Calculated properties

Within PBEsol on r²SCAN geometries, Fe migration by the vacancy mechanism in ScAl (Pm-3m) (on Al's site, paired with a vacancy of Al) (remark: not checked against measurements) is found to have a solute-vacancy binding energy (positive if they attract) of 0.14 eV.
Vacancy-mediated migration of manganese in hexagonal tantalum diboride (#191) (substitutional on the Ta site, paired with V_Ta) was studied in PBEsol on r²SCAN geometries (remark: not checked against measurements), where its solute-vacancy binding energy (positive if they attract) equals -0.03 eV.
Vacancy-mediated migration of iron in hexagonal vanadium nitride (#187) (on the V sublattice, in a pair with one V vacancy) was studied in RPBE on r²SCAN geometries (remark: not checked against measurements), where its solute-vacancy binding energy (positive if they attract) equals 0.04 eV.
Within RPBE on r²SCAN geometries, Ta migration by the vacancy mechanism in RuTi (Pm-3m) (starting from Ta on Ru's site and a vacancy of Ru, whose lowest pair has Ta moved to Ti's site) (remark: not checked against measurements; the host rearranges differently round the pair and the lone vacancy) is found to have a solute-vacancy binding energy (positive if they attract) of -0.26 eV.
Within PBEsol on r²SCAN geometries, Au migration by the vacancy mechanism in HfC (Fm-3m) (on Hf's site, paired with a vacancy of Hf) (remark: not checked against measurements) is found to have a solute-vacancy binding energy (positive if they attract) of 3.53 eV.
Vacancy-mediated migration of silicon in hexagonal tantalum nitride (#189) (substitutional on the Ta site, paired with V_Ta) was studied in RPBE on r²SCAN geometries (remark: not checked against measurements; may not be converged with the cell's size), where its solute-vacancy binding energy (positive if they attract) equals -0.04 eV.
Vacancy-mediated migration of beryllium in cubic trinickel silicide (#221) (substitutional on the Ni site, paired with V_Ni) was studied in RPBE on r²SCAN geometries (remark: not checked against measurements), where its solute-vacancy binding energy (positive if they attract) equals 0.03 eV.
Vacancy-mediated migration of rhenium in tetragonal dititanium nitride (#136) (substitutional on the Ti site, paired with V_Ti) was studied in PBEsol on r²SCAN geometries (remark: not checked against measurements), where its solute-vacancy binding energy (positive if they attract) equals 0.37 eV.
Vacancy-mediated migration of calcium in orthorhombic titanium disilicide (#70) (occupying the Si lattice site, associated with a missing Si atom, lattice constants in the order c > b > a) was studied in DFT (r2SCAN) (remark: not checked against measurements), where its solute-vacancy binding energy (positive if they attract) equals 1.45 eV.
Within DFT (r2SCAN), vacancy-mediated migration of copper in cubic platinum dialuminide (#225) (substitutional on the Al site, paired with V_Al) (remark: not checked against measurements) is found to have a solute-vacancy binding energy (positive if they attract) of -0.01 eV.
Ag migration by the vacancy mechanism in NiSi2 (Fm-3m) (on Si's site, paired with a vacancy of Si) was studied in DFT (r2SCAN) (remark: not checked against measurements), where its solute-vacancy binding energy (positive if they attract) equals -0.20 eV.
Vacancy-mediated migration of zinc in cubic ruthenium monosilicide (#221) (substitutional on the Si site, paired with V_Si) was studied in optB86b-vdW on r²SCAN geometries (remark: not checked against measurements; may not be converged with the cell's size), where its solute-vacancy binding energy (positive if they attract) equals -0.19 eV.
Vacancy-mediated migration of zinc in trigonal Ni2Al3 (#164) (substitutional on the Al site, paired with V_Al) was studied in DFT (r2SCAN) (remark: not checked against measurements), where its solute-vacancy binding energy (positive if they attract) equals -0.01 eV.